{"formula": "tetragonal K2HgSnSe4", "sg": "I-42m, #121", "xc": "r2SCAN+rVV10", "electrons per atom (filled shells, Sn 5p)": 2.1, "electrons per atom (filled shells, Se 4p)": 4.8, "band centre from the valence band top (filled shells, Se 4p) [eV]": -1.54}
{"formula": "rhombohedral Tl2BaMo2O8", "sg": "R-3m, #166", "xc": "r²SCAN", "electrons per atom (filled shells, Tl 6s)": 1.8, "band centre from the valence band top (filled shells, Tl 6s) [eV]": -2.35, "electrons per atom (filled shells, Tl 6p)": 0.5, "band centre from the valence band top (filled shells, Tl 6p) [eV]": -3.22, "electrons per atom (filled shells, Ba 5p)": 5.9, "band centre from the valence band top (filled shells, Ba 5p) [eV]": -10.69}
{"formula": "orthorhombic Y5Ru2Te2", "sg": "Cmcm, #63", "xc": "r2SCAN+rVV10", "electrons per atom (filled shells, Te 5p)": 4.6, "band centre from the Fermi level (filled shells, Te 5p) [eV]": -3.88}
{"formula": "TiPd2Pt", "sg": "P4/mmm", "xc": "r²SCAN", "electrons per atom (filled shells, Ti 3d)": 2.7, "band centre from the Fermi level (filled shells, Ti 3d) [eV]": -3.25, "electrons per atom (filled shells, Pd 4d)": 9.2, "band centre from the Fermi level (filled shells, Pd 4d) [eV]": -3.81, "electrons per atom (filled shells, Pt 5d)": 9.0, "band centre from the Fermi level (filled shells, Pt 5d) [eV]": -4.05}
{"formula": "Zr10Ga3Bi3", "sg": "P-62m", "xc": "r²SCAN", "electrons per atom (filled shells, Bi 6s)": 1.5, "band centre from the Fermi level (filled shells, Bi 6s) [eV]": -12.03, "electrons per atom (filled shells, Bi 6p)": 3.5, "band centre from the Fermi level (filled shells, Bi 6p) [eV]": -3.70}
{"formula": "rhombohedral Sc8P3OS3", "sg": "R-3m, #166", "xc": "r²SCAN", "electrons per atom (filled shells, Sc 3d)": 1.8, "band centre from the Fermi level (filled shells, Sc 3d) [eV]": -2.89, "electrons per atom (filled shells, P 3p)": 4.0, "band centre from the Fermi level (filled shells, P 3p) [eV]": -3.57, "electrons per atom (filled shells, O 2p)": 5.0, "band centre from the Fermi level (filled shells, O 2p) [eV]": -6.14}
{"formula": "Pd5AgGa3", "sg": "P63/mcm", "xc": "r²SCAN", "electrons per atom (filled shells, Pd 4d)": 9.3, "band centre from the Fermi level (filled shells, Pd 4d) [eV]": -3.25, "electrons per atom (filled shells, Ag 4d)": 9.8, "band centre from the Fermi level (filled shells, Ag 4d) [eV]": -5.13, "electrons per atom (filled shells, Ga 4s)": 1.2, "band centre from the Fermi level (filled shells, Ga 4s) [eV]": -7.08}
{"formula": "tetragonal Y5Co3", "sg": "I4/mcm, #140", "xc": "r²SCAN", "electrons per atom (filled shells, Y 4d)": 2.1, "band centre from the Fermi level (filled shells, Y 4d) [eV]": -1.58, "electrons per atom (filled shells, Co 3d)": 7.9, "band centre from the Fermi level (filled shells, Co 3d) [eV]": -1.82}